First-principles data

ωB97M-V/SMD//B3LYP-D4 predicts that the aqueous cleavage of the Si-N bond of Si(OSiH3)(NH2)2-NHSiH3 (a cluster model of silicon oxynitride) by H3PO4 with H3O⁺ (3 further explicit waters, etchant at 1 mol/L, its parts already together, associative path) (remark: this method missed its lab check) has a Gibbs free energy change for forming the third intermediate (adduct) from the isolated reactants at 25 °C of -62.5 kJ mol⁻¹, a ΔG_TS4 relative to the sum of the isolated reactants (Si-O scission, T = 25 °C) of -39.4 kJ mol⁻¹, a free energy ΔG of the fourth reaction intermediate referenced to infinitely separated reactants (adduct, 25 °C) of -61.3 kJ mol⁻¹, a ΔG‡ of TS5 measured from the separated reactants (H-transfer step, 25 °C) of -58.3 kJ mol⁻¹, a Gibbs free energy at 25 °C of adduct intermediate Int5 referenced to the infinitely separated reactants of -59.9 kJ mol⁻¹ and a Gibbs energy of the sixth transition state relative to the separated reactants (Si-O forms, 25 °C) of -34.4 kJ/mol. ωB97M-V/SMD//B3LYP-D4 gives the aqueous SiF3-N(CH3)2 + OH⁻ reaction (Si–N cleavage, SiCN cluster model) (3 further explicit waters, etchant at 1 mol/L, associative path) (remark: this method missed its lab check) a Gibbs free energy change for forming the third intermediate (adduct) from the isolated reactants at 25 °C of -77.9 kJ mol⁻¹ and a Gibbs free energy of the product complex relative to the separated reactants at 25 °C of -116.7 kJ mol⁻¹. r2SCAN-D4/SMD//B3LYP-D4 predicts that the Si-Si bond rupture of SiF2-Si under attack by water (with help from NH3) in aqueous solution, on an edge of a ten-atom cage of silicon with H caps, as on a (100) face (cluster model) (3 further explicit waters, etchant at 1 mol/L, associative path) (remark: this method missed its lab check) has a relative free energy ΔG of the bond-cleaved intermediate Int3 bearing a new group on the centre at 25 °C (separated reactants taken as zero) of -8.3 kJ mol⁻¹, a ΔG(TS4) vs. separated reactants (H transfer, 25 °C) of -11.1 kJ mol⁻¹ and a Gibbs free energy of the product complex relative to the separated reactants at 25 °C of -94.2 kJ mol⁻¹. LC-ωPBE-D3(BJ)/SMD//B3LYP-D4 gives the aqueous cleavage of the Si-N bond of Si(NH2)2(OH)-NHSiH3 (a cluster model of silicon nitride) by HF2⁻ (2 further explicit waters, etchant at 1 mol/L, associative path) (remark: this method missed its lab check) a Gibbs free energy change for forming the third intermediate (adduct) from the isolated reactants at 25 °C of 35.8 kJ mol⁻¹, a G(TS4) − G(separated reactants) for Si–N cleavage with H transfer at 25 °C of 50.8 kJ mol⁻¹ and a Gibbs free energy of the product complex relative to the separated reactants at 25 °C of -38.8 kJ mol⁻¹. LC-ωPBE-D3(BJ)/SMD//B3LYP-D4 gives the aqueous cleavage of the Si-N bond of Si(NHSiH3)2(OH)-NHSiH3 (a cluster model of silicon nitride) by water (helped by H2SO4) (3 further explicit waters, etchant at 1 mol/L, its parts already together, associative path) (remark: this method missed its lab check) a Gibbs free energy change for forming the third intermediate (adduct) from the isolated reactants at 25 °C of -8.5 kJ mol⁻¹. PBE0-D3(BJ)/SMD//B3LYP-D4 gives the aqueous oxidation of the Al-As bond of AlCl2(H2O)-AsH2 (a cluster model of AlAs) by H2O2 (3 further explicit waters, etchant at 1 mol/L, multistep oxidation) (remark: this method missed its lab check; includes the metal's uptake of water; the metal may hold too few waters) a free energy of intermediate 3 with respect to the isolated reactants at 25 °C (bond not yet cleaved, metal bearing a new group other than water) of -32.4 kJ mol⁻¹, a Gibbs energy of the fourth transition state relative to the separated reactants (As-O forms, Al-As breaks and O-O breaks, 25 °C) of 28.0 kJ/mol and a Gibbs free energy of the product complex relative to the separated reactants at 25 °C of -391.0 kJ mol⁻¹. ωB97M-V/C-PCM//B3LYP-D4 gives Si–O bond cleavage in SiF3-OSn(OH)3 (tin silicate cluster model) by HF in aqueous solution (3 further explicit waters, etchant at 1 mol/L, associative path) (remark: this method missed its lab check; includes the metal's uptake of water; the metal may hold too few waters; forms with a further bridge, which can be much lower, were left out) a Gibbs free energy change for forming the third intermediate (adduct) from the isolated reactants at 25 °C of -53.9 kJ mol⁻¹, a G(TS4) − G(separated reactants) for Si–O cleavage with H transfer at 25 °C of -23.7 kJ mol⁻¹ and a Gibbs free energy of the product complex relative to the separated reactants at 25 °C of -42.3 kJ mol⁻¹. r2SCAN-D4/SMD//B3LYP-D4 predicts that the aqueous cleavage of the Si-N bond of Si(NH2)2(OH)-NHSiH3 (a cluster model of silicon nitride) by H3PO4 (2 further explicit waters, etchant at 1 mol/L, associative path) (remark: this method missed its lab check) has a Gibbs free energy change for forming the third intermediate (adduct) from the isolated reactants at 25 °C of -61.2 kJ mol⁻¹, a ΔG_TS4 relative to the sum of the isolated reactants (Si-N scission, T = 25 °C) of -38.7 kJ mol⁻¹ and a Gibbs free energy of the product complex relative to the separated reactants at 25 °C of -61.6 kJ mol⁻¹. ωB97M-V/C-PCM//B3LYP-D4 predicts that aqueous-phase silicon–nitrogen bond scission by two HF in silicon nitride modeled as the Si(NH2)(OH)2-N(SiH3)2 cluster (3 further explicit waters, etchant at 1 mol/L, its parts already together, associative path) (remark: this method missed its lab check) has a Gibbs free energy change for forming the third intermediate (adduct) from the isolated reactants at 25 °C of -40.1 kJ mol⁻¹, a G(TS4) − G(separated reactants) at 25 °C (TS4 involving 3 H transfers) of -1.7 kJ mol⁻¹, a free energy ΔG of the fourth reaction intermediate referenced to infinitely separated reactants (adduct, 25 °C) of -56.8 kJ mol⁻¹, a Gibbs energy at 25 °C of the fifth transition state, in which the silicon–nitrogen bond breaks, measured from the separate reactants of -40.8 kJ mol⁻¹ and a Gibbs free energy of the product complex relative to the separated reactants at 25 °C of -84.2 kJ mol⁻¹. DLPNO-CCSD(T)/CBS//B3LYP-D4 plus ωB97M-V/SMD solvation gives the aqueous cleavage of the Si-N bond of SiF3-NHSiH3 (a cluster model of silicon nitride) by HF (4 further explicit waters, etchant at 1 mol/L, associative path) (remark: this method missed its lab check) a Gibbs free energy change for forming the third intermediate (adduct) from the isolated reactants at 25 °C of -48.6 kJ mol⁻¹, a G(TS4) − G(separated reactants) for Si–N cleavage with H transfer at 25 °C of -1.7 kJ mol⁻¹ and a Gibbs free energy of the product complex relative to the separated reactants at 25 °C of -56.8 kJ mol⁻¹. LC-ωPBE-D3(BJ)/SMD//B3LYP-D4 predicts that Si–N bond cleavage by aqueous H2PO4⁻ in the silicon nitride cluster model Si(NH2)F2-NHSiH3 (3 further explicit waters, etchant at 1 mol/L, associative path) (remark: this method missed its lab check) has a Gibbs free energy change for forming the third intermediate (adduct) from the isolated reactants at 25 °C of -28.2 kJ mol⁻¹, a G(TS4) − G(separated reactants) at 25 °C (TS4 involving 2 H transfers) of -28.2 kJ mol⁻¹, a free energy ΔG of the fourth reaction intermediate referenced to infinitely separated reactants (adduct, 25 °C) of -66.9 kJ mol⁻¹, a Gibbs energy at 25 °C of the fifth transition state, in which the silicon–nitrogen bond breaks, measured from the separate reactants of -29.3 kJ mol⁻¹ and a Gibbs free energy of the product complex relative to the separated reactants at 25 °C of -60.8 kJ mol⁻¹. PBE0-D3(BJ)/SMD//B3LYP-D4 gives the aqueous cleavage of the Si-Si bond of SiH(NH2)2-SiH3 (a cluster model of silicon-rich nitride) by water (3 further explicit waters, in pure water, associative path) (remark: this method missed its lab check) a Gibbs free energy change for forming the third intermediate (adduct) from the isolated reactants at 25 °C of -21.7 kJ mol⁻¹, a Gibbs energy of the fourth transition state relative to the separated reactants (Si-Si breaks, 25 °C) of 9.0 kJ/mol, a Gibbs energy of the fourth intermediate relative to the separated reactants, with the bond broken and a new group on the center, 25 °C of -26.7 kJ mol⁻¹, a ΔG‡ of TS5 measured from the separated reactants (H-transfer step, 25 °C) of -22.2 kJ mol⁻¹ and a Gibbs free energy of the product complex relative to the separated reactants at 25 °C of -107.3 kJ mol⁻¹. LC-ωPBE-D3(BJ)/SMD//B3LYP-D4 gives the aqueous InCl2(H2O)-OIn(OH)2(H2O) + HF2⁻ reaction (In–O cleavage, In2O3 cluster model) (3 further explicit waters, etchant at 1 mol/L, a path on which the metal first binds the new group) (remark: this method missed its lab check; includes the metal's uptake of water; the metal may hold too few waters; forms with a further bridge, which can be much lower, were left out) a free energy of intermediate 3 with respect to the isolated reactants at 25 °C (bond not yet cleaved, metal bearing a new group other than water) of -29.4 kJ mol⁻¹, a G(TS4) − G(separated reactants) for In–O cleavage with H transfer at 25 °C of -28.2 kJ mol⁻¹ and a Gibbs free energy of the product complex relative to the separated reactants at 25 °C of -34.9 kJ mol⁻¹.